Calculated properties

With PBE+D3, we obtain for SnGe2O6 (space group C222, #21) (in the SnSi2O6 lattice) a calculated band gap of 2.84 eV.
Calculations on PbHfLaKO6 (space group F-43m, #216) with HSE06@PBE (remark: doubtful) yield a calculated band gap of 5.15 eV.